Computed values

When Ag₂CaSe₂ (P-3m1, #164) is calculated with PET-OMAD-S (machine-learned potential) (remark: without LO-TO splitting), the highest Γ-point phonon frequency is 187 cm^-1.
When HfMn₄Ti₃ (Fmmm, #69) is calculated with SevenNet-0 (machine-learned potential) (remark: without LO-TO splitting), the highest Γ-point phonon frequency is 264 cm^-1.